RbKCaH₄ in I4mm, no. 107, strained +5.4% in shear between [001] and [100]; DFT (LDA); calculated band gap 2.78 eV
Y₂PtP in Amm2, no. 38; hybrid DFT (HSE06); calculated band gap 0.00 eV
TiCoSi in P6₃mc, no. 186; hybrid DFT (HSE06); calculated band gap 0.00 eV
TiTaNb2 in F-43m; hybrid DFT (HSE06); calculated band gap 0.00 eV
Ti2ZrAl6 in P6/mmm; PBEsol+SOC; calculated band gap 0.00 eV
LiInTe₂ in P3̄m1, no. 164, at a pressure of 2 GPa; PBE0+SOC; calculated band gap 1.20 eV [expt.: LiInTe2 (tetragonal, I-42d) at ambient pressure: band gap = 1.5 eV (direct)]
AlSb in F-43m, +2.4% biaxial strain in the (110) plane; DFT (r2SCAN); calculated band gap 1.23 eV [expt.: unstrained AlSb (F-43m): band gap = 1.58 eV (indirect)]
Mg₅CdPt₄Au₂ in I4/mmm, no. 139, at a pressure of 5 GPa; DFT-PBEsol; calculated band gap 0.00 eV
Pb₂Ge₃ in R3̄m, no. 166; HISS; calculated band gap 0.00 eV
Sr4OSe3 in P4/mmm; DFT-PBEsol; calculated band gap 1.57 eV
InGa₃BBi₅ in R3m, no. 160, in the unit cell of InGa₃BSb₅; hybrid DFT (HSE06); calculated band gap 0.00 eV
MgCd₂HgS₄ in Pm, no. 6; DD-RSH-CAM; calculated band gap 2.68 eV